tetragonal LiYO2 was studied in HSEsol+SOC (remark: without LO-TO splitting), where its highest optical phonon frequency at Γ equals 526 cm^-1.
Within PBEsol, tetragonal LiGaO2 [I4_1/amd] (remark: without LO-TO splitting) is found to have a highest optical phonon frequency at Γ of 574 cm^-1.
Within r²SCAN, trigonal TaTi2SiC4 [P3m1] (-1.6% uniaxial strain along [0001]) (remark: without LO-TO splitting) is found to have a highest optical phonon frequency at Γ of 776 cm^-1.
tetragonal ordered Si0.125Ge0.875 [I-42m] was studied in r²SCAN (remark: without LO-TO splitting), where its highest optical phonon frequency at Γ equals 389 cm^-1.